DFT results

compound	method	remark	result
step in which adsorbed NbI5 and adsorbed SiCl3 react to give adsorbed NbI4 and adsorbed SiCl3I on Si-terminated NbSi2(10-12)	harmonic transition-state theory on rev-vdW-DF2	this method missed its lab check on barriers; further bonds break past the saddle	lg(k_f/s⁻¹) at 200 °C, site-normalised, unit coverages 7.6; lg(k_f/s⁻¹) at 300 °C, site-normalised, unit coverages 8.5; lg(k_f/s⁻¹) at 400 °C, site-normalised, unit coverages 9.0
step in which adsorbed CH3CH(CH3)NC(CH3)(O)NCH(CH3)CH3 and adsorbed O react to give adsorbed CH3CH(CH3)NC(CH3)(O)NC(CH3)CH3 and adsorbed OH on Co(0001)	harmonic transition-state theory on RPBE//rev-vdW-DF2	-	lg(k_f/s⁻¹) at 200 °C, site-normalised, unit coverages -3.5; lg(k_f/s⁻¹) at 300 °C, site-normalised, unit coverages -0.7; lg(k_f/s⁻¹) at 400 °C, site-normalised, unit coverages 1.3; log10 of the reverse reaction rate per site in s⁻¹ at unit coverages and 300 °C -4.3
surface reaction AlI* + H* = Al* + HI* on the Al/Co-terminated (110) facet of CoAl	harmonic transition-state theory on r2SCAN+rVV10//rev-vdW-DF2	the same calculation in rev-vdW-DF2 missed its lab check on barriers; no saddle, and the path may rise further; the slab's lower magnetic state isn't used	lg(k_f/s⁻¹) at 200 °C, site-normalised, unit coverages -11.1; lg(k_f/s⁻¹) at 300 °C, site-normalised, unit coverages -6.7; lg(k_f/s⁻¹) at 400 °C, site-normalised, unit coverages -3.6
CH3CHCHCH2(ads) → CH2CHCHCH2(ads) + H(ads) on the Ru(10-11) surface	harmonic transition-state theory on rev-vdW-DF2	this method missed its lab check on barriers	log10(k_f/s⁻¹) at 200 °C 10.8; log10(k_f/s⁻¹) at 300 °C 11.2; log10(k_f/s⁻¹) at 400 °C 11.5; log10 of the reverse reaction rate per site in s⁻¹ at unit coverages and 300 °C 6.4